First-principles data

Formula  Case  Functional  d_avg(Ti–Cl) [Å]  d_avg(Ti–As) [Å]  Shortest intermolecular d(Cl···H) [Å]  Shortest intermolecular d(C···H) [Å]  Shortest intermolecular d(Cl···C) [Å]  Shortest intermolecular d(Ti···Cl) [Å]
solid Ti(C18H15As)Cl4 (C18H15As has SMILES c1ccc([As](c2ccccc2)c2ccccc2)cc1)  molecular solid, space group: P21/c, formula units per primitive cell: 4  rev-vdW-DF2  2.228  2.775  2.78  2.74  3.39  4.10